a COD overlayer on Ru(0001) (1.02 nm² cell, cod: 1,5-cyclooctadiene) was studied in r2SCAN+rVV10//rev-vdW-DF2 (remark: not checked against measurements), where its mean energy of adsorption per adsorbed species at 1.0 nm⁻² (more negative = stronger binding, zero = unbound) equals -2.85 eV, its mean energy of adsorption per adsorbed species at 2.0 nm⁻² (more negative = stronger binding, zero = unbound) equals -2.28 eV, its mean energy of adsorption per adsorbed species at 2.9 nm⁻² (more negative = stronger binding, zero = unbound) equals -2.04 eV and its mean energy of adsorption per adsorbed species at 3.9 nm⁻² (more negative = stronger binding, zero = unbound) equals -1.44 eV.